First-principles data

formula, space group, system, theory, remark, result
F2 K1, No. 166, -, r²SCAN, -, wavenumber of the lowest-lying optical phonon at the Brillouin zone centre (negative if imaginary) 61.67 1/cm; average ε∞ 2.460; polarization-averaged long-wavelength refractive index 1.569
Pb3SnSe3Te, R3m, -, r2SCAN+rVV10, -, calculated direct band gap 0.401 eV
C1 Co1 N2, No. 194, (0001) in-plane biaxial strain of -3%, r²SCAN, without LO-TO splitting, top zone-centre optical mode 1991 1/cm
Al1 Ni1 Ti1 W1, No. 216, -, r²SCAN, -, formation enthalpy 0.0 eV per atom